ordered Hf0.25Ti0.75O2 [Immm]
functional: PBE
remark: without LO-TO splitting
highest zone-center phonon frequency: 774 cm⁻¹

Li7NbAs4 [C2/c]
functional: r2SCAN
formation energy: -0.8 eV per atom